| Formula | Symmetry | Method | Result |
|---|---|---|---|
| Ca₄ZrN₄ (calcium zirconium nitride) | No. 2 | DFT-HSE06 | calculated direct gap E_g^dir 2.26 eV; calculated energy gap including spin-orbit interaction 2.15 eV |
| SrSn₂O₃ (strontium tin oxide) | No. 54 | optB86b-vdW | calculated direct gap E_g^dir 2.29 eV |